| compound | symmetry | method | E_f [eV/atom] |
|---|---|---|---|
| aluminum orthotantalate (AlTaO₄) | No. 109 | SevenNet-l3i5 (machine-learned potential) | -2.89 |